{"formula": "SbO(AsO4)", "sg": "P212121", "case": "Cl on O's site, site 4a at 0.05 0.5 0.97", "xc": "hybrid DFT (HSE06)", "transition level ε(+/-) measured from the VBM [eV]": 2.85, "transition level ε(+/-) measured down from the CBM [eV]": 1.12}
{"formula": "wolframite-type scandium orthoniobate", "sg": "P2/c", "case": "Sc_Nb center", "xc": "hybrid DFT (HSE06)", "remark": "further charges may be stable", "transition level ε(3+/2+) measured from the VBM [eV]": 0.59, "transition level ε(3+/2+) measured down from the CBM [eV]": 4.62, "transition level ε(2+/0) measured from the VBM [eV]": 1.13, "transition level ε(2+/0) measured down from the CBM [eV]": 4.07, "transition level ε(0/2-) measured from the VBM [eV]": 1.35, "transition level ε(0/2-) measured down from the CBM [eV]": 3.86}
{"formula": "YVO4 (yttrium vanadate)", "sg": "I41/amd", "case": "H_i center", "xc": "DD-RSH-CAM", "transition level ε(+/0) measured from the VBM [eV]": 3.23, "transition level ε(+/0) measured down from the CBM [eV]": 3.08}
{"formula": "BeGeN2", "sg": "I-42d", "case": "Be vacancy", "xc": "hybrid DFT (HSE06)", "transition level ε(3+/2+) measured from the VBM [eV]": 0.01, "transition level ε(3+/2+) measured down from the CBM [eV]": 4.45, "transition level ε(2+/+) measured from the VBM [eV]": 0.93, "transition level ε(2+/+) measured down from the CBM [eV]": 3.53, "transition level ε(+/0) measured from the VBM [eV]": 0.99, "transition level ε(+/0) measured down from the CBM [eV]": 3.47}
{"formula": "cation-ordered wurtzite Zn3WN4", "case": "W_i center", "xc": "r2SCAN with HSE06 band edges", "transition level ε(0/-) measured from the VBM [eV]": 2.80, "transition level ε(0/-) measured down from the CBM [eV]": 1.05, "transition level ε(-/2-) measured from the VBM [eV]": 3.60, "transition level ε(-/2-) measured down from the CBM [eV]": 0.24}
{"formula": "CuAsO4", "sg": "C2/m", "case": "N on O's site, site 4i at 0.44 0 0.14", "xc": "r2SCAN+rVV10 with HSE06 band edges", "remark": "further charges may be stable", "transition level ε(2+/+) measured from the VBM [eV]": 1.25, "transition level ε(2+/+) measured down from the CBM [eV]": 0.90}
{"formula": "SrCuScS3", "sg": "Cmcm", "case": "H_i center", "xc": "r2SCAN with HSE06 band edges", "transition level ε(+/-) measured from the VBM [eV]": 1.52, "transition level ε(+/-) measured down from the CBM [eV]": 0.37}
{"formula": "melilite-type Ba2MgGe2O7", "case": "Al_Ge center", "xc": "hybrid DFT (HSE06)", "transition level ε(+/0) measured from the VBM [eV]": 1.06, "transition level ε(+/0) measured down from the CBM [eV]": 4.45, "transition level ε(0/-) measured from the VBM [eV]": 1.45, "transition level ε(0/-) measured down from the CBM [eV]": 4.07}
{"formula": "Cd3(AsO4)2 (cadmium orthoarsenate)", "sg": "P21/c", "case": "O_i center", "xc": "hybrid DFT (HSE06)", "transition level ε(2+/+) measured from the VBM [eV]": 0.52, "transition level ε(2+/+) measured down from the CBM [eV]": 2.99, "transition level ε(+/0) measured from the VBM [eV]": 1.06, "transition level ε(+/0) measured down from the CBM [eV]": 2.44, "transition level ε(0/2-) measured from the VBM [eV]": 2.44, "transition level ε(0/2-) measured down from the CBM [eV]": 1.07}
{"formula": "K3AlAs2", "sg": "P-1", "case": "Mg_Al center, 2i position, fractional coordinates 0.43, 0.28, 0.08", "xc": "r2SCAN+rVV10 with HSE06 band edges", "remark": "further charges may be stable", "transition level ε(0/-) measured from the VBM [eV]": 0.36, "transition level ε(0/-) measured down from the CBM [eV]": 0.79}
{"formula": "monoclinic zirconium oxide", "case": "Cl_O-Mg_Zr", "xc": "hybrid DFT (HSE06)", "transition level ε(-/2-) measured from the VBM [eV]": 5.18, "transition level ε(-/2-) measured down from the CBM [eV]": 0.03}
{"formula": "HfSiO4", "sg": "I41/amd", "case": "Si on Hf's site", "xc": "hybrid DFT (HSE06)", "transition level ε(+/0) measured from the VBM [eV]": 0.61, "transition level ε(+/0) measured down from the CBM [eV]": 6.63, "transition level ε(0/-) measured from the VBM [eV]": 5.20, "transition level ε(0/-) measured down from the CBM [eV]": 2.04, "transition level ε(-/2-) measured from the VBM [eV]": 5.39, "transition level ε(-/2-) measured down from the CBM [eV]": 1.85}